With rev-vdW-DF2, we obtain for the elementary step SiH2I2* → SiHI2* + H* on the Ni/Si-terminated NiSi(111) surface precovered by 0.6 iPr-dad nm⁻² (1.54 nm² cell, iPr-dad: 1,4-diisopropyl-1,4-diazabutadiene) (remark: a lower path, on which other bonds change too, may exist; further bonds break past the saddle) a transition-state Si–H bond length for the bond being broken of 2.23 angstrom, a magnitude of the imaginary frequency at the transition state in the rigid-slab approximation of 99 cm^-1, a net Bader charge of the adsorbate at the transition state of -0.65 e and an E_ZPE(TS) − E_ZPE(IS) of -0.11 eV.

Calculations on the reaction HI* → H* + I* on Ru(0001) precovered with 1.3 dmpd per nm² (1.59 nm² cell, dmpd: 2,4-dimethylpentadienyl) with harmonic transition-state theory on RPBE//rev-vdW-DF2 (remark: any barrier to entering the layer is left out; the saddle is mainly another motion than the bond's breaking) yield a decadic logarithm of the reactive sticking coefficient at 300 °C in the absence of blocking by the layer of -3.3.

Calculations on randomly distributed Sn_Si substitutional defects in TiSi2 in Fddd (c = 6.2/100 per lattice site, or 9% relative to Si sites only) with GGA-PBEsol yield an rms displacement u_rms of atoms from their lattice sites of 0.09 angstrom and an ε_max, largest principal strain against the volume-matched perfect crystal, in any cell, ±2 pp of 0.3 %.

Calculations on an O vacancy in amorphous In-Ti oxide (In:Ti = 5:1) (Fermi level at the conduction band minimum, against ½O2) with HSE06 (relaxed in HSE06) (remark: a learned potential made the glass; not checked against measurements; single trapped electrons weren't searched, and may be lower in hybrids) yield a σ(E_f) over sites, q = +2 of 0.49 eV.

With r2SCAN on HSE06 geometries, we obtain for a vanadium-on-Hf substitution in HfSiO4 in I41/amd (charge -1, spin 1, about Cs symmetry, nucleus: O with 1 Si at 1.62 Å, 1 V at 2.10 Å and 1 Hf at 2.22 Å, 2.1 Å from the atom with the most spin, mean of 2 alike) a net spin within the atom's Voronoi cell of 0.010 electrons.

With rev-vdW-DF2, we obtain for *Co(CO)3(NO) decomposition to *Co(CO)3 + *NO over the Si-terminated (111) facet of CoSi2 already covered by 8.1 H adatoms per nm² (simulation cell of 1.12 nm² in the surface plane) (remark: this method missed its lab check on clean surfaces' barriers; counts from the reactant's rearranged layer; the top may be too high, as its layer is in a higher form than the reactant's; any barrier to entering the layer is left out; DFT didn't follow the whole path) a transition-state level on the energy profile, with the gas-phase reactant as zero of -0.07 eV.

Calculations on the band of the Ge-Si stretch of SiH2 bonded to Cl and Ge (one mode per cell) at the reacting site after the step SiH3Cl(g) → SiH2Cl* + H* (at neighbouring atoms of two dimers in one row (bare Si and bare Ge)) on pristine Si(001)(2×1) (lateral cell size 2.4 nm²) with GGA-PBEsol (remark: the product may have lower forms) yield a wave number (harmonic) of 344 cm^-1.

With HISS + one-dimensional multiphonon theory with HSE06 coupling, we obtain for interstitial Si in 3C-SiC in F-43m (net spin 1 μB at charge +1 and 0 μB at charge 0) (remark: one charge is never the lowest (negative U); from an extrapolated curve; other routes probably dominate; such values missed their lab check badly, and real capture can be far faster) a direct multiphonon-emission cross section for valence-band hole capture at room temperature, q = 0 of 2.7e-24 cm².

Calculations on a surface Mo atom (bonded to H and 10 Mo, and to C and Pt of the adsorbate; 0.1 Å above the adsorbate-free surface's top heavy atom; one of 2 alike) beside intact adsorbed Pt(MeCp)Me3 on bare Mo(110) (coverage 0.89 per nm²) with PBEsol ΔSCF on r2SCAN+rVV10 geometries (remark: its lab check passed, but had no case like this; partly dissociated, with a bond stretched by over 18%) yield a BE(Mo 3d5/2) relative to the Fermi edge with single-line experimental calibration of 227.87 eV and a ΔBE(Mo 3d5/2) vs. the substrate peak of -0.03 eV.

Calculations on an O atom (neighbours Zn at 1.91 Å (which has 4 O), Zn at 1.96 Å (3 O), Zn at 2.00 Å (4 O), Zn at 2.14 Å (4 O); 2.91 Å from the defect) at an O vacancy (charge +2; the missing O was bonded to 3 Zn; nearest metals Zn at 1.8 Å, Zn at 1.9 Å, Ga at 3.0 Å, Ga at 3.1 Å and Ga at 3.2 Å) in amorphous gallium-zinc oxide (1:2 Ga:Zn) (broadening width 1 eV, energies corrected to reproduce the experimental peak in ZnO) with r2SCAN with half a core hole (remark: such values missed their lab check; a learned potential made the glass; includes a lasting rearrangement of the glass) yield a leading-edge position of the O K-edge XAS at σ_abs = 0.25 Mb of 531.81 eV, a normalized first moment of the O K-edge XAS spectrum over 528–548 eV of 538.86 eV, an O K-edge XANES peak energy (peak 1 of 3) of 534.4 eV, a photon energy of O K-edge absorption peak 2 of 3 of 541.8 eV and an E_peak (O K-edge absorption, peak 3 of 3) of 544.4 eV.

With TASK, we obtain for an O vacancy near the interface of amorphous La2O3 on amorphous SiO2 (2.4 Å into the amorphous La2O3 from interface 1, at a site bonded to 3 La) (remark: one site in one model; the glass itself may hold the carrier; not converged with the cell's size; a broken-symmetry spin state; the same calculation in HSE06 missed its lab check) a thermodynamic charge-state transition energy (-1/-2) measured from the valence band top of amorphous La2O3 of 4.31 eV.

With r²SCAN, we obtain for a Ca-on-Ga substitution complexed with the O vacancy in beta-Ga2O3 (O site with 3 Ga neighbours at a mean 1.91 Å and Ga site with 6 O neighbours at a mean 2.00 Å, magnetic moment 1 μ_B at q = +2 and 0 μ_B at q = +1, metastable configuration at q = +2) (remark: one charge would lose its carrier to a band; the host also self-traps holes; such barriers missed their lab check, and real ones can be far lower) a classical hole capture barrier at charge +1 from the configuration coordinate diagram of 0.32 eV.